Calculated properties

* Fe3Pt2Ni5 (C2/m): GGA-PBE minimum first-shell coordination distance d_min of Fe 2.470 Å, maximum first-shell bond length around iron 2.633 Å
* Fe6Co (C2/m): GGA-PBE minimum first-shell coordination distance d_min of Fe 2.453 Å, maximum first-shell bond length around iron 2.481 Å